First-principles data

Calculations on Zn2Hg2SSeTe2 in Fmm2 with DFT-LDA yield a bulk modulus of 58 GPa.

Calculations on CaRuN in P4_2/mmc, No. 131 with HISS yield a bulk modulus of 137 GPa.

Calculations on ZnCd2Al3Bi3S3 in Cm, No. 8 with DFT (PBEsol) yield a bulk modulus of 48 GPa.

Calculations on ordered Ba2SiSe0.5S3.5 in P1, No. 1 with DFT (PBEsol) yield a bulk modulus of 32 GPa.

Calculations on ordered Sc0.625Ga0.375N in R-3m, No. 166 with PET-MAD-S 1.6 (machine-learned potential) yield a bulk modulus of 221 GPa.

Calculations on Ca2Pd2Ru2SiGe3 in C2 with DFT (PBEsol) yield a bulk modulus of 117 GPa.

Calculations on InAl2AsP2 in P3m1, No. 156 with DFT (PBEsol) yield a bulk modulus of 75 GPa.

With DFT (PBEsol), we obtain for ordered Ga0.5Al0.5BP2 in Amm2, No. 38 a bulk modulus of 116 GPa.

With GFN1-xTB (tight binding), we obtain for ordered Ga0.2Al0.8P0.4As0.6 in Imm2, No. 44 a bulk modulus of 66 GPa.

With PET-OMAD-S (machine-learned potential), we obtain for LiCdSeCl in R3m, No. 160 a bulk modulus of 30 GPa.

With PET-OMAD-S (machine-learned potential), we obtain for NbVW2 in Fm-3m, No. 225 a bulk modulus of 225 GPa.

Calculations on Zr2CuAs4 in P-4m2, No. 115 with DFT (PBEsol) yield a bulk modulus of 121 GPa.

Calculations on ordered Sr1.5Ca0.5Mg3Ga in R3m, No. 160 with DFT (PBEsol) yield a bulk modulus of 31 GPa.

Calculations on SrMgSn3 in I-4m2 with DFT (PBEsol) yield a bulk modulus of 40 GPa.

Calculations on MgHg2S3 in Cmc21 with DFT (PBEsol) yield a bulk modulus of 59 GPa.

With DFT (PBEsol), we obtain for La2ScCu in P4mm, No. 99 a bulk modulus of 39 GPa.

With DFT (PBEsol), we obtain for Ta3Ti3N4 in P4mm, No. 99 a bulk modulus of 268 GPa.

With Stillinger-Weber (force field), we obtain for ordered Cd0.75Zn0.25S0.25Te0.75 in Amm2, No. 38 a bulk modulus of 50 GPa.

Calculations on TaWInC in P-6m2, No. 187 with HSE06 hybrid DFT yield a bulk modulus of 192 GPa.

With SevenNet-0 (machine-learned potential), we obtain for Nb3Rh2Pt in P4/mmm, No. 123 a bulk modulus of 229 GPa.

Calculations on Ru2CuAl3 in Cmmm, No. 65 with HSE06 hybrid DFT yield a bulk modulus of 190 GPa.

Calculations on ordered ZrCuGa0.5Al0.5 in P-6m2, No. 187 with MACE-MPA-0 (machine-learned potential) yield a bulk modulus of 107 GPa.

Calculations on KInO2 in Pna21 with DFT (PBEsol) yield a bulk modulus of 34 GPa.

Calculations on Ge3Bi2S6 in R3m, No. 160 with rVV10 yield a bulk modulus of 34 GPa.

With r2SCAN meta-GGA, we obtain for Ca2FeO3 in Immm, No. 71 (remark: doubtful) a bulk modulus of 99 GPa.

With DFT (PBEsol), we obtain for Y2AlN3 in P-3m1, No. 164 a bulk modulus of 186 GPa.

With DFT (PBEsol), we obtain for NbTa5C6 in P-3m1 a bulk modulus of 340 GPa.

With rigid-ion Morse (force field), we obtain for Ni2SnO4 in Fd-3m, No. 227 (remark: not the ground state) a bulk modulus of 162 GPa.

With PET-OMat-S (machine-learned potential), we obtain for Co2SnPb3 in Fmm2, No. 42 a bulk modulus of 63 GPa.

With HSEsol, we obtain for BaRhGeSi2 in I4mm, No. 107 a bulk modulus of 102 GPa.

Calculations on WAuNi2 in I-4m2, No. 119 with MACE-MPA-0 (machine-learned potential) yield a bulk modulus of 237 GPa.

With r2SCAN meta-GGA, we obtain for Au2SnBi2 in P2_1/m, No. 11 a bulk modulus of 47 GPa.